Compound; System; Functional; Remark; ν̃_harm [1/cm]
α-cristobalite SiO2(101) with 4.9 single silanols per nm²; "band of the bend of OH bonded to Si (the lower in wavenumber of 2 such; one mode per cell) at the reacting site after the step O-SiMe3* + ZrCp(NMe2)3 → O-Zr(C5H5)(NMe2)2* + SiMe3(NMe2) (earlier: SiMe3(NMe2) binds at O-H and loses NMe2 as HNMe2), 1.6 nm² cell"; rev-vdW-DF2; "such values missed their lab check in r2SCAN+rVV10; the product may have lower forms"; 1036